Simulation summary

[r2SCAN+rVV10] monoclinic Y6Bi2SbTe3 (space group C2/m): shear elastic modulus = 37.0 GPa, Young modulus = 93.2 GPa, Poisson's ratio σ = 0.26, mass per unit volume = 6.76 g/cm³, bulk modulus = 64.2 GPa, A^U = 1.6
[r2SCAN+U] Ac3Ni2MnO9 (space group P-3m1): magnitude of the Mn quadrupole coupling constant = 0.798 MHz, highest-frequency Mn NQR line = 0.239 MHz
[r2SCAN] SrInNbO5 (space group C2/c): number of 2p electrons per oxygen atom in filled states = 5.0, band center ε_2p − E_VBM of occupied O states = -1.96 eV
[r2SCAN+rVV10] monoclinic RbPuBrCl3 (space group C2/m): site-projected magnetic moment of Pu = 4.69 μB
[r2SCAN] tetragonal TaCrRh6 (space group P4/mmm): resistivity–mean free path product along the worst axis = 11.8 ×10⁻¹⁶ Ω m²
[r2SCAN] HfIr2Pd (space group P4/mmm): 450 nm reflectance = 53 %, 550 nm reflectance = 46 %, 633 nm reflectance = 50 %, 650 nm reflectance = 51 %
[r2SCAN+rVV10] orthorhombic ScTeSe (space group Cmcm): band center ε_4p − EF of occupied Se states = -3.64 eV
[r2SCAN] TiMoRh6 (space group P4/mmm): nearest-neighbour Rh–Rh distance = 2.68 angstrom, shortest Mo–Rh bond length = 2.69 angstrom, shortest Ti–Rh bond length = 2.70 angstrom